First-principles data

tetragonal LaRu₂Zn₂C (P4/mmm) by r2SCAN → bulk modulus 157 GPa
Y2Au2ZnHg2 (P-1), P-1 order with 75% unlike pairs by PET-MAD-S 1.6 (machine-learned potential) → bulk modulus 80 GPa
monoclinic Al₅Ga₃P₄As₄ (Cm) by PET-MAD-S 1.6 (machine-learned potential) → bulk modulus 72 GPa
AlIn5P4Sb2 (Cm) by MACE-MPA-0 (machine-learned potential) → bulk modulus 58 GPa
trigonal Ti₃SbO₂ (P3̄m1) by MACE-MPA-0 (machine-learned potential) → bulk modulus 181 GPa
monoclinic Cd₃SeTe₂ (C2), on the lattice of Hg3SeTe2 by PET-OMAD-S (machine-learned potential) → bulk modulus 49 GPa
rhombohedral TaNb₂N₃ (R32) by PBEsol → bulk modulus 346 GPa
tetragonal TaCo₄Al₃ (I4/mmm) by SevenNet-l3i5 (machine-learned potential) → bulk modulus 197 GPa
trigonal Ta₃CrW₂C₃ (P3m1), on the lattice of Ta3NbW2C3 by MACE-MPA-0 (machine-learned potential) → bulk modulus 204 GPa
hexagonal TlRbLa₂O₄ (P6̄m2) by r2SCAN → bulk modulus 75 GPa
Ir7Pd2 (P-62m), on the lattice of Ni7Pd2 by PET-OMat-S (machine-learned potential) → bulk modulus 757 GPa
rhombohedral SnZn₄Te₅ (R3̄m) by PET-OMAD-S (machine-learned potential) → bulk modulus 57 GPa
rhombohedral MgAl₂GeO₆ (R3) by MACE-MPA-0 (machine-learned potential) → bulk modulus 199 GPa
CsCl-type RhMn by PBEsol → bulk modulus 206 GPa
tetragonal La₅YSe₄ (I4/m) by PET-OMat-S (machine-learned potential) → bulk modulus 51 GPa
hexagonal LaFe₂Si (P6₃/mmc) by PBEsol → bulk modulus 113 GPa